compound & symmetry & method & ΔE(VB1–VB2) [eV] \\
\hline
TlY(SeO4)2 & P-3m1 & r2SCAN meta-GGA & 0.00 \\
Ba2SiO2S2 & P2_1/m & r2SCAN meta-GGA & 0.16 \\
Al(SeO4)F & C2/c & r2SCAN meta-GGA & 0.18 \\
CsKSiSeS2 & C2/m & r²SCAN+rVV10 & 0.03 \\
K4Zn3SnF12 & Im-3m & r2SCAN meta-GGA & 2.22 \\
Hg3Te2Cl2 & I2_13 & r²SCAN+rVV10 & 0.01 \\
Rb2Li14Sn3O14 & Immm & r2SCAN meta-GGA & 0.00 \\
Ba2ScO3F & I4mm & r2SCAN meta-GGA & 0.31 \\